{"formula": "lead zirconate titanate 50/50", "sg": "R3m", "case": "point defect Sc_Zr", "xc": "DD-RSH-CAM", "remark": "this charge state isn't settled", "distance from the Sc atom to its nearest neighbour, O (charge +3) [Å]": 1.99, "displacement of the Sc atom from the lattice site (charge +3) [Å]": 0.37, "distance from the Sc atom to its nearest neighbour, O (charge +2) [Å]": 1.95, "displacement of the Sc atom from the lattice site (charge +2) [Å]": 0.47, "distance from the Sc atom to its nearest neighbour, O (charge -1) [Å]": 2.02, "displacement of the Sc atom from the lattice site (charge -1) [Å]": 0.11}
{"formula": "magnesium aluminium oxide spinel", "case": "point defect Sc_Al", "xc": "DD-RSH-CAM", "remark": "this charge state isn't settled", "distance from the Sc atom to its nearest neighbour, O (charge -1) [Å]": 2.13, "displacement of the Sc atom from the lattice site (charge -1) [Å]": 0.00}
{"formula": "ordered Hf₀.₅Zr₀.₅O₂", "sg": "P1̄", "case": "point defect Sc_Zr, an ordered alloy", "xc": "DD-RSH-CAM", "distance from the Sc atom to its nearest neighbour, O (charge +2) [Å]": 2.00, "displacement of the Sc atom from the lattice site (charge +2) [Å]": 0.33, "distance from the Sc atom to its nearest neighbour, O (charge +1) [Å]": 2.06, "displacement of the Sc atom from the lattice site (charge +1) [Å]": 0.22, "distance from the Sc atom to its nearest neighbour, O (charge -1) [Å]": 2.06, "displacement of the Sc atom from the lattice site (charge -1) [Å]": 0.03}